First-principles data

We ran GGA-PBEsol on substitutional Cl on Si sites at the (101) twin boundary of MnP-type NiSi (1.01 nm² per solute atom) (remark: not checked against measurements) and found that its min E_seg vs. substitutional solute in bulk NiSi (E_seg < 0: segregation favored) is -0.51 eV.